First-principles data

r2SCAN on HSE06 geometries predicts that Ca on Al's site next to F on O's site in alpha-Al2O3 (R-3c) (charge +2, spin 1, about C1 symmetry, nucleus: O with 4 Al at 1.88 to 2.13 Å and 1 O at 2.14 Å, 7.11 Å from the atom with the most spin) has an electric quadrupole interaction constant eQV_zz/h of O-17 of -7.26 MHz and a spin density integrated over the atom's Voronoi cell of 0.432 electrons.
r2SCAN on HSE06 geometries gives selenium replacing oxygen in monoclinic hafnium dioxide (P21/c) (charge +3, spin 1/2, on the O site with 3 Hf at a mean 2.08 Å, about C1 symmetry, nucleus: O with 3 Hf at 2.07 to 2.16 Å, 2.53 Å from the atom with the most spin) (remark: this charge is never the stable one) an electric quadrupole interaction constant eQV_zz/h of O-17 of 1.55 MHz and a spin density integrated over the atom's Voronoi cell of 0.117 electrons.